DFT results

We ran r2SCAN meta-GGA on O on N's site next to Si on Al's site in wurtzite AlN in P63mc and found that its binding energy (positive if they attract) (O_N(+1) + Si_Al(+1) → O_N–Si_Al(+2)) is -1.11 eV and its binding energy (positive if they attract) (O_N(-1) + Si_Al(+1) → O_N–Si_Al(0)) is 1.58 eV. When the Si–Ta complex (SiZr–TaZr) in monoclinic zirconium oxide in P2₁/c, no. 14 is calculated with HSE06 hybrid DFT, the binding energy (positive if they attract) (Fermi level at the host's own trapped hole's level) is 0.12 eV, the binding energy (positive if they attract) (Fermi level at mid-gap) is 0.31 eV and the binding energy (positive if they attract) (between neutral defects) is 0.15 eV. When Ca on Ga's site next to Cl on O's site in β-Ga2O3 in C2/m is calculated with HSE06 hybrid DFT, the binding energy (positive if they attract) (Ca_Ga(+1) + Cl_O(+1) → Ca_Ga–Cl_O(+2)) is 0.09 eV, the binding energy (positive if they attract) (Ca_Ga(0) + Cl_O(+1) → Ca_Ga–Cl_O(+1)) is 0.20 eV and the binding energy (positive if they attract) (Ca_Ga(-1) + Cl_O(+1) → Ca_Ga–Cl_O(0)) is 0.49 eV. When N on O's site next to Y on La's site in hexagonal La2O3 in P-3m1 is calculated with HSE06 hybrid DFT, the binding energy (positive if they attract) (Fermi level at mid-gap) is 0.00 eV and the binding energy (positive if they attract) (between neutral defects) is 0.05 eV. We ran HSE06 hybrid DFT on the Ga–W complex (GaHf–WHf) in monoclinic HZO in Pc, no. 7 (ordered alloy) (remark: some electrons of Ga_Hf–W_Hf(-7) may be the host's own; Ga_Hf–W_Hf(-7) may not be converged; the host may rearrange around Ga_Hf–W_Hf(-7); some electrons of Ga_Hf(-3) may be the host's own; the host may rearrange around Ga_Hf(-3); some electrons of W_Hf(-6) may be the host's own; W_Hf(-6) may not be converged; the host may rearrange around W_Hf(-6); a level of Ga_Hf–W_Hf may be missing) and found that its binding energy (positive if they attract) (Fermi level at the conduction band's bottom) is -0.53 eV. We ran HSE06 hybrid DFT on the Si–Zn complex (SiSb–ZnGa) in gallium antimonide and found that its binding energy (positive if they attract) (Si_Sb(-1) + Zn_Ga(-1) → Si_Sb–Zn_Ga(-2)) is -0.44 eV. We ran HSE06 hybrid DFT on the Ge–vacancy complex (GeSi–VSi) in 4H-silicon carbide (remark: Ge_Si–v_Si(0) can rearrange into a lower defect; Ge_Si–v_Si can rearrange into a lower defect; v_Si can rearrange into a lower defect) and found that its binding energy (positive if they attract) (Fermi level at the valence band's top) is -0.03 eV and its binding energy (positive if they attract) (between neutral defects) is -0.03 eV. When the Ba–La complex (BaHf–LaHf) in monoclinic hafnium dioxide in P2₁/c, no. 14 is calculated with HSE06 hybrid DFT, the binding energy (positive if they attract) (Fermi level at mid-gap) is -0.11 eV and the binding energy (positive if they attract) (Fermi level at the conduction band's bottom) is -0.11 eV. We ran r2SCAN meta-GGA on P on Ge's site next to Sb on Ge's site in diamond-cubic Ge in Fd-3m and found that its binding energy (positive if they attract) (P_Ge(+1) + Sb_Ge(+1) → P_Ge–Sb_Ge(+2)) is -0.41 eV. When F on O's site next to interstitial H in Si2N2O in Cmc21 is calculated with r2SCAN meta-GGA (remark: the host may rearrange around F_O–H_i(0)), the binding energy (positive if they attract) (F_O(+1) + H_i(-1) → F_O–H_i(0)) is 2.84 eV. We ran HSE06 hybrid DFT on the Cd–vacancy complex (CdGa–VGa) in gallium(III) nitride (remark: Cd_Ga–v_Ga(-4) may not be converged; Cd_Ga–v_Ga can rearrange into a lower defect) and found that its binding energy (positive if they attract) (Fermi level at the conduction band's bottom) is -1.37 eV. We ran r2SCAN meta-GGA on the C–vacancy complex (CAs–VAs) in cubic boron arsenide (remark: C_As–v_As(-1) can rearrange into a lower defect; v_As(0) can rearrange into a lower defect) and found that its binding energy (positive if they attract) (C_As(-1) + v_As(0) → C_As–v_As(-1)) is 0.53 eV. When the Zn–vacancy complex (ZnGa–VGa) in monoclinic IGZO in P2/m, no. 10 (ordered alloy) is calculated with PBE0 (remark: the host may rearrange around Zn_Ga–v_Ga(0); the host may rearrange around v_Ga(0); v_Ga can rearrange into a lower defect), the binding energy (positive if they attract) (Zn_Ga(0) + v_Ga(0) → Zn_Ga–v_Ga(0)) is 1.17 eV. When Pt on Si's site next to Sb on Si's site in diamond cubic Si in Fd-3m is calculated with HSE06 hybrid DFT, the binding energy (positive if they attract) (Pt_Si(0) + Sb_Si(+1) → Pt_Si–Sb_Si(+1)) is 0.21 eV, the binding energy (positive if they attract) (Pt_Si(-1) + Sb_Si(+1) → Pt_Si–Sb_Si(0)) is 0.52 eV and the binding energy (positive if they attract) (Pt_Si(-1) + Sb_Si(+1) + e⁻ → Pt_Si–Sb_Si(-1)) is 0.71 eV. When N on C's site next to Si on C's site in C in Fd-3m is calculated with r2SCAN meta-GGA, the binding energy (positive if they attract) (N_C(+1) + Si_C(0) → N_C–Si_C(+1)) is 1.24 eV, the binding energy (positive if they attract) (N_C(0) + Si_C(0) → N_C–Si_C(0)) is 1.29 eV and the binding energy (positive if they attract) (N_C(-1) + Si_C(0) → N_C–Si_C(-1)) is 1.63 eV. We ran r2SCAN meta-GGA on the B–Sc complex (BMg–ScMg) in magnesia and found that its binding energy (positive if they attract) (B_Mg(+1) + Sc_Mg(+1) → B_Mg–Sc_Mg(+2)) is 0.12 eV, its binding energy (positive if they attract) (B_Mg(0) + Sc_Mg(+1) → B_Mg–Sc_Mg(+1)) is 0.46 eV, its binding energy (positive if they attract) (B_Mg(-1) + Sc_Mg(+1) → B_Mg–Sc_Mg(0)) is 0.87 eV and its binding energy (positive if they attract) (B_Mg(-1) + Sc_Mg(0) → B_Mg–Sc_Mg(-1)) is 1.49 eV. When a vacancy of Al next to a vacancy of O in rhombohedral LaAlO3 in R-3c is calculated with HSE06 hybrid DFT (remark: the host may rearrange around v_Al–v_O(+3); the host may rearrange around v_Al(+1)), the binding energy (positive if they attract) (v_Al(+1) + v_O(+2) → v_Al–v_O(+3)) is 1.40 eV. We ran HSE06 hybrid DFT on the As–S complex (AsSi–SO) in quartz (silicon dioxide) in P3₂21, no. 154 and found that its binding energy (positive if they attract) (As_Si(+1) + S_O(0) → As_Si–S_O(+1)) is 1.00 eV, its binding energy (positive if they attract) (As_Si(0) + S_O(0) → As_Si–S_O(0)) is 1.16 eV and its binding energy (positive if they attract) (As_Si(-1) + S_O(0) → As_Si–S_O(-1)) is 1.19 eV. When C on N's site next to interstitial H in β-Si3N4 in P63/m is calculated with PBE0, the binding energy (positive if they attract) (C_N(+1) + H_i(+1) → C_N–H_i(+2)) is -0.84 eV, the binding energy (positive if they attract) (C_N(-1) + H_i(+1) → C_N–H_i(0)) is 2.20 eV and the binding energy (positive if they attract) (C_N(-1) + H_i(-1) → C_N–H_i(-2)) is -0.35 eV. When the Ag–Ga complex (AgZn–GaZn) in zinc(II) oxide is calculated with HSE06 hybrid DFT, the binding energy (positive if they attract) (Ag_Zn(0) + Ga_Zn(+1) → Ag_Zn–Ga_Zn(+1)) is 0.19 eV and the binding energy (positive if they attract) (Ag_Zn(-1) + Ga_Zn(+1) → Ag_Zn–Ga_Zn(0)) is 0.56 eV. When Ga on Ti's site next to Mg on Ti's site in rutile TiO2 in P42/mnm is calculated with HSE06 hybrid DFT (remark: sensitive to the host's soft mode; the host may rearrange around Ga_Ti–Mg_Ti(+2)), the binding energy (positive if they attract) (Ga_Ti(+1) + Mg_Ti(0) + h⁺ → Ga_Ti–Mg_Ti(+2)) is 0.19 eV. We ran PBE0 on the Si–vacancy complex (SiGe–VGe) in tetragonal germanium oxide (remark: Si_Ge–v_Ge(-4) may not be converged; Si_Ge–v_Ge can rearrange into a lower defect; v_Ge(-4) may not be converged; v_Ge can rearrange into a lower defect) and found that its binding energy (positive if they attract) (Si_Ge(0) + v_Ge(-4) → Si_Ge–v_Ge(-4)) is 0.22 eV. We ran HSE06 hybrid DFT on the F–Si complex (FO–SiY) in C-type yttrium(III) oxide and found that its binding energy (positive if they attract) (Fermi level at the host's own trapped hole's level) is 0.12 eV, its binding energy (positive if they attract) (Fermi level at mid-gap) is 0.34 eV and its binding energy (positive if they attract) (between neutral defects) is 1.80 eV. We ran HSE06 hybrid DFT on P on Te's site next to P on Te's site in zinc-blende CdTe in F-43m (remark: the host may rearrange around P_Te(+1)) and found that its binding energy (positive if they attract) (P_Te(+1) + P_Te(+1) → P_Te–P_Te(+2)) is 0.97 eV.